Simulation summary

O-site vacancy in the amorphous phase of InGaZnO₄, 168-atom supercell, sample 1 | HISS (remark: a learned potential made the glass; not checked against measurements; the highest saddle's energy is only estimated) | long-range migration barrier from the deepest site (charge +2): 1.70 eV